DFT results

Crystal; Space group; Theory; Result; measured
Fe2(SeO3)3·H2O; P21/c; r2SCAN+U; "electron density-of-states effective mass 26 m0; conduction band effective density of states N_c at 300 K 3.3e+21 per cm³; energy offset of the next same-spin conduction band 0.00 eV; effective mass (holes) 6.1 m0; valence-band density-of-states effective mass 5.2 m0; effective density of states at the valence band edge at 300 K 3e+20 per cm³"; -
As₂CaSr; #189; r2SCAN+rVV10; "shear modulus μ 27.5 GPa; Young's modulus E 69.1 GPa; Poisson coefficient 0.26; D_calc 4.06 g cm⁻³; bulk modulus B 47.3 GPa; universal elastic anisotropy (A_U) 0.09"; -
F₆InLi₂Tl; #148; r2SCAN meta-GGA; volume per atom 15.0 Å^3/atom; -
KCd2Zn2P3; R-3m; r2SCAN meta-GGA; energy spacing of the two uppermost valence bands 0.00 eV; -
AlMoW₂; #40; r2SCAN meta-GGA; "W 5d projected DOS at the Fermi level (states/eV per W atom) 0.45; Mo 4d projected DOS at the Fermi level (states/eV per Mo atom) 0.54; Al 3p projected DOS at the Fermi level (states/eV per Al atom) 0.16"; -
Gd2(CN2)3; R-3c; r2SCAN meta-GGA; "N 2p orbital occupancy per atom 3.9; N 2p-band center vs. VBM (occupied states) -2.85 eV"; -
CoFeSi₂Sr; #119; r2SCAN meta-GGA; "V_zz(Co) -1.94 ×10²¹ V/m²; η_Q(Co) 0.00; magnitude of the Co quadrupole coupling constant 19.7 MHz; highest-frequency Co NQR line 4.21 MHz; V_zz(Si) 4.29 ×10²¹ V/m²; η_Q(Si) 0.30"; -
Ba₁₀Bi₃Sb₃; #189; r2SCAN+rVV10; B_0 28 GPa; -
Hf9In2Ga; P4/mmm; r2SCAN meta-GGA; "V_zz(In) 0.49 ×10²¹ V/m²; η_Q(In) 0.00; magnitude of the In quadrupole coupling constant 9.17 MHz; highest-frequency In NQR line 1.53 MHz; V_zz(Ga) -0.71 ×10²¹ V/m²; η_Q(Ga) 0.00"; -
HfPt₉Zr₂; #123; r2SCAN meta-GGA; "V_zz(Hf) -0.57 ×10²¹ V/m²; η_Q(Hf) 0.00; magnitude of the Hf quadrupole coupling constant 46.2 MHz; highest-frequency Hf NQR line 9.90 MHz; V_zz(Zr) 0.16 ×10²¹ V/m²; η_Q(Zr) 0.00"; -
Sr2IrNbO6; Fm-3m; r2SCAN meta-GGA; highest-frequency O NQR line 1.32 MHz; -
CuF₆KNa; #149; HSE06 hybrid DFT; calculated minimum direct band gap 2.10 eV; -
CoMn2N2; I4/mmm; r2SCAN meta-GGA; calculated VBM–CBM gap 0.00 eV; -
CaAl₂Si₂O₈ (CAS2); #165; r2SCAN meta-GGA; "average QTAIM charge of Ca 1.69 e; average QTAIM charge of Al 2.58 e; average QTAIM charge of Si 3.33 e; average QTAIM charge of O -1.69 e"; -
CuPd₂Y₂; #71; r2SCAN meta-GGA; "optical dielectric constant (real part, 633 nm) -3.3; imaginary permittivity ε″ at 633 nm 14"; -
C12H8B2I2; C2/m; r2SCAN+rVV10; "NN C–H separation 1.08 angstrom; nearest-neighbour C–C distance 1.39 angstrom; NN C–B separation 1.54 angstrom; NN B–I separation 2.18 angstrom"; -
Co₂RhTa; #123; r2SCAN meta-GGA; "mean Bader atomic volume of tantalum 12.4 Å3; mean Bader atomic volume of cobalt 11.7 Å3; mean Bader atomic volume of rhodium 15.9 Å3"; -
Al₂Pt₈Rh; #12; r2SCAN meta-GGA; "unscreened Drude ħω_p 3.38 eV; lowest unscreened intraband plasma energy over electric-field directions 2.68 eV; plasmonic figure of merit −ε′/ε″ at 633 nm 0.56; opaque-surface solar absorptance α_sol 29 %; light transmittance τ_v of a 10 nm layer 19 %; hyperbolic spectral bandwidth Δ(ħω) 0.00 eV"; -
CrFeTa₂; #63; r2SCAN meta-GGA; "saturation magnetic polarisation J_s 0.24 T; spin polarization P at the Fermi energy 12 %"; -
ilmenite-type O₃SnTi; #148; r2SCAN+rVV10; "bulk/shear modulus ratio 1.46; longitudinal speed of sound 4.23 km s⁻¹; transverse acoustic velocity 2.53 km s⁻¹; average speed of sound 2.80 km s⁻¹; θ_D 336 K; glass limit of κ_lat 0.84 W/m·K"; -
AgCuLa₂; #26; r2SCAN meta-GGA; volume per atom 26.8 Å^3/atom; -
RhIr2Si2; P-3m1; r2SCAN meta-GGA; B_0 250 GPa; -
K₂SrCu(NO₂)₆ (potassium strontium hexanitrocuprate(II)); #69; r2SCAN+U; maximum integrated spin magnetization within an atomic sphere 0.57 μ_B; -
MnGa2WO8; Cmmm; r2SCAN+U; "calculated minimum direct band gap 1.42 eV; calculated band gap including spin-orbit coupling 1.42 eV"; -
GeMnMo; #139; r2SCAN + spin-orbit coupling; "MAE/V -2.27 MJ/m³; MAE -0.62 meV per magnetic atom"; -
Bi₄SnSr₂; #115; r2SCAN+rVV10; DOS at E_F 0.29 per eV per atom; -
Si₃Zr₅; #140; r2SCAN meta-GGA; "shear modulus μ 60.7 GPa; Young's modulus E 158 GPa; Poisson coefficient 0.30; D_calc 5.91 g cm⁻³; bulk modulus B 131 GPa; universal elastic anisotropy (A_U) 1.2"; Si3Zr5 (P63/mcm): Young's modulus 220 GPa, density 5.99 g/cm³
Ir₅Ru₃; #25; r2SCAN meta-GGA; volume per atom 14.0 Å^3/atom; -
F₈Tl₃U; #139; r2SCAN+U; "average QTAIM charge of Tl 0.92 e; average QTAIM charge of U 3.18 e; average QTAIM charge of F -0.74 e"; -
P₂Ru₂Sr; #139; r2SCAN meta-GGA; "CIELAB lightness L* 69; color coordinate a* 7; CIELAB b* -4; C*_ab 8"; -
Pa(PO4)F2; Pmmn; r2SCAN+rVV10; D_calc 4.38 g cm⁻³; -
AlBaPt₂; #166; r2SCAN meta-GGA; "C_abs/V of a small sphere in water (400–700 nm) 21 μm²/μm³; C_abs/V of a small sphere in water (700–1350 nm) 5.1 μm²/μm³"; -